Computed values

monoclinic HfO₂ in P2₁/c, No. 14, substitutional lanthanum impurity at the hafnium site adjacent to a substitutional sulfur impurity at the oxygen site, charge 0, spin 1/2, on the O site with 3 Hf at a mean 2.08 Å, about C1 symmetry, nucleus: Hf with 6 O at 2.05 to 2.20 Å and 1 S at 2.49 Å, 2.49 Å from the atom with the most spin by HSE06 (remark: this charge is never the stable one; the isotropic part lacks core polarization) => ¹⁷⁷Hf isotropic hyperfine parameter a_iso -11.8 MHz, axial part (A∥ − A_iso)/2 of the ¹⁷⁷Hf hyperfine tensor -0.63 MHz